Computed values

SnGe2Si2 [C2/m] by r2SCAN+rVV10 -> net moment 0.00 μB per atom